Task: estimate the r²SCAN result for tetragonal Mg14AgAl in P4/mmm.
Answer: interband contribution to ε_2 at 0.5 eV 150, interband contribution to ε_2 at 0.75 eV 88, interband contribution to ε_2 at 1 eV 47, interband contribution to ε_2 at 1.25 eV 32, interband contribution to ε_2 at 1.5 eV 25 and interband contribution to ε_2 at 2 eV 9.0

Task: estimate the r²SCAN result for tetragonal MgNiRh2 in I-4m2.
Answer: interband contribution to ε_2 at 3 eV 12 and interband contribution to ε_2 at 5 eV 4.6

Q: What does r²SCAN give for cubic Rh6In2C in Fm-3m?
A: The interband contribution to ε_2 at 3 eV is 12 and the interband contribution to ε_2 at 5 eV is 7.8.

Q: What does r²SCAN give for Pd3Pt2In4 in C2/m?
A: The interband contribution to ε_2 at 0.5 eV is 55, the interband contribution to ε_2 at 0.75 eV is 28, the interband contribution to ε_2 at 1 eV is 22, the interband contribution to ε_2 at 1.25 eV is 19, the interband contribution to ε_2 at 1.5 eV is 14 and the interband contribution to ε_2 at 2 eV is 8.9.

Q: What does r²SCAN+rVV10 give for AgBiSbS4 in Imma?
A: The interband contribution to ε_2 at 0.5 eV is 5.2, the interband contribution to ε_2 at 0.75 eV is 4.7, the interband contribution to ε_2 at 1 eV is 0.78, the interband contribution to ε_2 at 1.25 eV is 1.7, the interband contribution to ε_2 at 1.5 eV is 1.6 and the interband contribution to ε_2 at 2 eV is 2.7.

Q: What does r²SCAN give for Y3Co2B2N3 in I4/mmm?
A: The interband contribution to ε_2 at 0.5 eV is 9.9, the interband contribution to ε_2 at 0.75 eV is 12, the interband contribution to ε_2 at 1 eV is 21, the interband contribution to ε_2 at 1.25 eV is 18, the interband contribution to ε_2 at 1.5 eV is 9.9 and the interband contribution to ε_2 at 2 eV is 9.8.

Task: estimate the r²SCAN result for tetragonal CaLa2Ir2 in P4/mbm.
Answer: interband contribution to ε_2 at 0.5 eV 54, interband contribution to ε_2 at 0.75 eV 41, interband contribution to ε_2 at 1 eV 28, interband contribution to ε_2 at 1.25 eV 33, interband contribution to ε_2 at 1.5 eV 38 and interband contribution to ε_2 at 2 eV 22

Q: What does r²SCAN give for rhombohedral CaY2Au4In in R-3m?
A: The interband contribution to ε_2 at 0.5 eV is 83, the interband contribution to ε_2 at 0.75 eV is 66, the interband contribution to ε_2 at 1 eV is 40, the interband contribution to ε_2 at 1.25 eV is 36, the interband contribution to ε_2 at 1.5 eV is 21 and the interband contribution to ε_2 at 2 eV is 15.

Task: estimate the r²SCAN result for hexagonal Hf2Ta3Ru in P63/mmc.
Answer: interband contribution to ε_2 at 0.5 eV 65, interband contribution to ε_2 at 0.75 eV 55, interband contribution to ε_2 at 1 eV 46, interband contribution to ε_2 at 1.25 eV 49, interband contribution to ε_2 at 1.5 eV 39 and interband contribution to ε_2 at 2 eV 33

Task: estimate the r²SCAN result for LiY3Rh2 in P-3m1.
Answer: interband contribution to ε_2 at 3 eV 8.9 and interband contribution to ε_2 at 5 eV 9.4

Q: What does r²SCAN give for tetragonal VNi6Al in P4/mmm?
A: The interband contribution to ε_2 at 0.5 eV is 30, the interband contribution to ε_2 at 0.75 eV is 70, the interband contribution to ε_2 at 1 eV is 61, the interband contribution to ε_2 at 1.25 eV is 59, the interband contribution to ε_2 at 1.5 eV is 64 and the interband contribution to ε_2 at 2 eV is 36.

Task: estimate the r²SCAN result for Mo2N in Pbcn.
Answer: interband contribution to ε_2 at 3 eV 23 and interband contribution to ε_2 at 5 eV 12

Task: estimate the r²SCAN result for hexagonal GaNbS2 in P-6m2.
Answer: interband contribution to ε_2 at 3 eV 12 and interband contribution to ε_2 at 5 eV 12

Task: estimate the r²SCAN result for tetragonal HfZrRh6 in P4/mmm.
Answer: interband contribution to ε_2 at 0.5 eV 22, interband contribution to ε_2 at 0.75 eV 38, interband contribution to ε_2 at 1 eV 58, interband contribution to ε_2 at 1.25 eV 48, interband contribution to ε_2 at 1.5 eV 37 and interband contribution to ε_2 at 2 eV 18

Task: estimate the r²SCAN result for Sc5Pt4Au in P4/mmm.
Answer: interband contribution to ε_2 at 0.5 eV 47, interband contribution to ε_2 at 0.75 eV 14, interband contribution to ε_2 at 1 eV 9.8, interband contribution to ε_2 at 1.25 eV 8.9, interband contribution to ε_2 at 1.5 eV 7.2 and interband contribution to ε_2 at 2 eV 5.2

Task: estimate the r²SCAN result for HfPdAg in C2/m.
Answer: interband contribution to ε_2 at 3 eV 13 and interband contribution to ε_2 at 5 eV 13